We ran r²SCAN on Cl6KRe in No. 148 and found that its mean atomic volume is 26 Å3/atom. When MnRhPtIn in F-43m is calculated with HSE06 (remark: doubtful: the cell is unstable against strain in DFT), the polycrystalline longitudinal elastic wave velocity v_l is 4.412 km/s, the speed of sound (shear waves, polycrystal) is 2.127 km/s and the Debye characteristic temperature from elastic data is 283.0 K.